elpasolite Cs2AgBiBr6, -0.75% [111] uniaxial strain | DFT (PBEsol) | static dielectric constant ε0 15
cubic Cs2HgTe in Fm-3m, no. 225 | PBE+D3(BJ) | static dielectric constant ε0 13